Computed values

According to scalar-relativistic r²SCAN, an isolated pair of neutral Kr and Tc atoms (lowest electronic state found, the interaction energy over the bare nuclei's repulsion) (remark: not checked against measurements; r2SCAN's free Tc atom has a configuration that isn't the lowest in CCSD(T)) has a screening function (1 Å apart) of 0.00865, a screening function (1.1 Å apart) of 0.00614, a screening function (1.2 Å apart) of 0.00439, a screening function (1.3 Å apart) of 0.00315, a screening function (1.4 Å apart) of 0.00226 and a screening function (1.5 Å apart) of 0.00162.
At the scalar-relativistic r²SCAN level, the isolated neutral Cl–Y diatomic system (lowest electronic state found, interaction energy divided by the bare nuclear Coulomb repulsion) (remark: not checked against measurements) shows a screening function (1.8 Å apart) of 1.99e-05, a screening function (2 Å apart) of -0.000723 and a screening function (2.2 Å apart) of -0.00111.
At the scalar-relativistic r²SCAN level, an isolated pair of neutral Na and Hg atoms (lowest electronic state found, the interaction energy over the bare nuclei's repulsion) (remark: not checked against measurements) shows a screening function (0.25 Å apart) of 0.166, a screening function (0.3 Å apart) of 0.128, a screening function (0.35 Å apart) of 0.100, a screening function (0.4 Å apart) of 0.0804, a screening function (0.45 Å apart) of 0.0649 and a screening function (0.5 Å apart) of 0.0526.
At the scalar-relativistic r²SCAN level, the isolated neutral Te–Tl diatomic system (lowest electronic state found, interaction energy divided by the bare nuclear Coulomb repulsion) (remark: not checked against measurements) shows a screening function (0.4 Å apart) of 0.0594, a screening function (0.45 Å apart) of 0.0469, a screening function (0.5 Å apart) of 0.0379, a screening function (0.6 Å apart) of 0.0256, a screening function (0.7 Å apart) of 0.0174 and a screening function (0.8 Å apart) of 0.0120.
According to scalar-relativistic r²SCAN, an isolated pair of neutral Kr and Nb atoms (lowest electronic state found, the interaction energy over the bare nuclei's repulsion) (remark: not checked against measurements) has a screening function (0.3 Å apart) of 0.131, a screening function (0.35 Å apart) of 0.102, a screening function (0.4 Å apart) of 0.0813, a screening function (0.45 Å apart) of 0.0668, a screening function (0.5 Å apart) of 0.0534 and a screening function (0.6 Å apart) of 0.0345.
At the scalar-relativistic r²SCAN level, the isolated neutral Sc–Zr diatomic system (lowest electronic state found, interaction energy divided by the bare nuclear Coulomb repulsion) (remark: not checked against measurements; r2SCAN's free Zr atom has a configuration that isn't the lowest in CCSD(T)) shows a screening function (0.9 Å apart) of 0.0144, a screening function (1 Å apart) of 0.0102, a screening function (1.1 Å apart) of 0.00713, a screening function (1.2 Å apart) of 0.00500, a screening function (1.3 Å apart) of 0.00344 and a screening function (1.4 Å apart) of 0.00230.
At the scalar-relativistic r²SCAN level, the isolated neutral Fe–Mo diatomic system (lowest electronic state found, interaction energy divided by the bare nuclear Coulomb repulsion) (remark: not checked against measurements) shows a screening function (2 Å apart) of -0.000116.
At the scalar-relativistic r²SCAN level, the isolated neutral Cl–Os diatomic system (lowest electronic state found, interaction energy divided by the bare nuclear Coulomb repulsion) (remark: not checked against measurements; lacks spin-orbit coupling, which matters here) shows a screening function (1 Å apart) of 0.00697, a screening function (1.1 Å apart) of 0.00476, a screening function (1.2 Å apart) of 0.00319, a screening function (1.3 Å apart) of 0.00210, a screening function (1.4 Å apart) of 0.00132 and a screening function (1.5 Å apart) of 0.000748.
At the scalar-relativistic r²SCAN level, the isolated neutral B–Kr diatomic system (lowest electronic state found, interaction energy divided by the bare nuclear Coulomb repulsion) (remark: not checked against measurements) shows a screening function (0.125 Å apart) of 0.413, a screening function (0.15 Å apart) of 0.358, a screening function (0.2 Å apart) of 0.274, a screening function (0.25 Å apart) of 0.219, a screening function (0.3 Å apart) of 0.181 and a screening function (0.35 Å apart) of 0.149.
At the scalar-relativistic r²SCAN level, the isolated neutral O–Pt diatomic system (lowest electronic state found, interaction energy divided by the bare nuclear Coulomb repulsion) (remark: not checked against measurements; lacks spin-orbit coupling, which matters here) shows a screening function (0.8 Å apart) of 0.0141, a screening function (0.9 Å apart) of 0.00914, a screening function (1 Å apart) of 0.00577, a screening function (1.1 Å apart) of 0.00342, a screening function (1.2 Å apart) of 0.00177 and a screening function (1.3 Å apart) of 0.000647.
At the scalar-relativistic r²SCAN level, the isolated neutral Be–Lu diatomic system (lowest electronic state found, interaction energy divided by the bare nuclear Coulomb repulsion) (remark: not checked against measurements) shows a screening function (0.45 Å apart) of 0.0689, a screening function (0.5 Å apart) of 0.0557, a screening function (0.6 Å apart) of 0.0377, a screening function (0.7 Å apart) of 0.0265, a screening function (0.8 Å apart) of 0.0188 and a screening function (0.9 Å apart) of 0.0133.
At the scalar-relativistic r²SCAN level, the isolated neutral V–Kr diatomic system (lowest electronic state found, interaction energy divided by the bare nuclear Coulomb repulsion) (remark: not checked against measurements; r2SCAN's free V atom has a configuration that isn't the lowest in CCSD(T)) shows a screening function (1.5 Å apart) of 0.00222, a screening function (1.6 Å apart) of 0.00161, a screening function (1.8 Å apart) of 0.000808, a screening function (2 Å apart) of 0.000385, a screening function (2.2 Å apart) of 0.000172 and a screening function (2.4 Å apart) of 7.16e-05.
At the scalar-relativistic r²SCAN level, the isolated neutral V–Sr diatomic system (lowest electronic state found, interaction energy divided by the bare nuclear Coulomb repulsion) (remark: not checked against measurements) shows a screening function (0.6 Å apart) of 0.0408, a screening function (0.7 Å apart) of 0.0286 and a screening function (0.8 Å apart) of 0.0200.
According to scalar-relativistic r²SCAN, the isolated neutral Na–I diatomic system (lowest electronic state found, interaction energy divided by the bare nuclear Coulomb repulsion) (remark: not checked against measurements) has a screening function (0.5 Å apart) of 0.0669, a screening function (0.6 Å apart) of 0.0469, a screening function (0.7 Å apart) of 0.0341, a screening function (0.8 Å apart) of 0.0243, a screening function (0.9 Å apart) of 0.0170 and a screening function (1 Å apart) of 0.0120.
According to scalar-relativistic r²SCAN, the isolated neutral Li–Ca diatomic system (lowest electronic state found, interaction energy divided by the bare nuclear Coulomb repulsion) (remark: not checked against measurements) has a screening function (1.3 Å apart) of 0.0128, a screening function (1.4 Å apart) of 0.0101, a screening function (1.5 Å apart) of 0.00816, a screening function (1.6 Å apart) of 0.00684, a screening function (1.8 Å apart) of 0.00495 and a screening function (2 Å apart) of 0.00340.
According to scalar-relativistic r²SCAN, the isolated neutral Mo–Cd diatomic system (lowest electronic state found, interaction energy divided by the bare nuclear Coulomb repulsion) (remark: not checked against measurements) has a screening function (2.4 Å apart) of 3.34e-05, a screening function (2.6 Å apart) of -1.32e-05 and a screening function (2.8 Å apart) of -3.34e-05.